{"formula": "Cd₂Sn₂P₃Sb", "sg": "C2, monoclinic", "case": "Bi on the Sn site, on 1 of 8 sublattice sites", "xc": "DFT-PBEsol", "computed ε(lowest unoccupied) − ε(highest occupied) [eV]": 0.000}
{"formula": "In3N2P", "sg": "Cc", "case": "neutral N-on-P antisite, 36-atom cell", "xc": "r2SCAN+D3(BJ)", "computed ε(lowest unoccupied) − ε(highest occupied) [eV]": 0.000}